Calculated properties

crystal & space group & case & functional & remark & result \\
\hline
interstitial Cu in amorphous Zr41Si11N48 & - & inserted into the largest voids, then relaxed, average over sites & r2SCAN & a learned potential made the glass & QB(Cu) at the TS of the lowest-Ea hop 0.06 e; Bader volume of Cu at the saddle point of the lowest-barrier hop 15.1 Å^3; atomic magnetic moment of Cu at the saddle of the minimum-barrier hop 0.0 Bohr magnetons; closest-atom distance from Cu at the transition state of the lowest-barrier diffusion hop 1.98 angstrom \\
bare Cu(111) & - & surface Cu atom (bonded to H and 9 Cu; level with the adsorbate-free surface's top heavy atom; one of 3 alike) beside reacted SiH3(NiPr2) (split into C6H16NSi (on Cu) and H (on Cu)), coverage 1.14 per nm² & r2SCAN on r2SCAN+rVV10 geometries & other products may be lower & Cu Bader charge (ground state) 0.08 e; Bader charge of Cu with the core hole (hole charge included) 0.57 e; max–min spread in initial-state Cu 2p3/2 chemical shifts among like atoms 0.12 eV \\
NbN & P-6m2 & Cu_Nb defect & r2SCAN & - & Cu Bader charge 0.49 e; local magnetic moment on Cu 0.0 Bohr magnetons; V_rel -2.2 Å^3; shortest Cu-N interatomic distance 2.33 angstrom; shortest Cu-Nb interatomic distance 2.79 angstrom \\
TaTiN2 & I4_1/amd & Cu_i migration, ordered alloy & r2SCAN & - & QTAIM (Bader) net atomic charge of Cu at the saddle point 0.38 e; m_Cu at the TS 0.0 Bohr magnetons; V_rel (saddle point) 19.1 Å^3; minimum Cu-N distance at the transition state 1.80 angstrom; minimum Cu-Ti distance at the transition state 2.11 angstrom; minimum Cu-Ta distance at the transition state 2.24 angstrom \\
GaSb & F-43m & interstitial Cu at the intrinsic stacking fault on (111), charge +1 & r2SCAN & - & Bader charge of Cu at the lowest-energy site in the fault 0.08 e; nearest-neighbour distance of Cu at the lowest-energy site in the fault 2.586 angstrom; net atomic charge of Cu from Bader analysis, far from the fault 0.10 e; nearest-neighbor distance of Cu far from the fault 2.588 angstrom \\
interstitial Cu in amorphous GeO2 & - & charge state -1, ground-state site in each structural model, averaged over models & r2SCAN & a learned potential made the glass & q_Bader(Cu) 0.51 e; total spin magnetic moment 0 Bohr magnetons \\
extra Cu atom in borophosphosilicate glass at a 3:2:14 ratio of B to P to Si & - & charge state +2, ground-state site in each structural model, averaged over models & r2SCAN & the glass is a bond-switching model & q_Bader(Cu) 1.32 e; total spin magnetic moment 1 Bohr magnetons \\
one Cu atom on free-standing pristine monolayer 1H-MoS2 & - & where it lands & r2SCAN+rVV10 & - & q_Bader(Cu) 0.48 e; Hirshfeld magnetic moment of Cu 0.21 Bohr magnetons; total spin magnetic moment 1 Bohr magnetons; nearest-neighbor Cu–S distance 2.22 angstrom; nearest-neighbor Cu–Mo distance 2.75 angstrom \\